Calculated properties

MgHfZn6 in P4/mmm, #123 by DFT (r2SCAN) → calculated bandgap energy 0.00 eV
Hf2ZrSe2Te4 in P3m1, #156, +0.8% axial strain in the [11-20] direction by HSE06+D3(BJ) → calculated bandgap energy 0.00 eV
CrNi2Ag in P4/mmm, #123, external pressure of 10 GPa by hybrid DFT (HSE06) → calculated bandgap energy 0.00 eV
TaPd2Ni in P4/mmm, #123 by WC → calculated bandgap energy 0.00 eV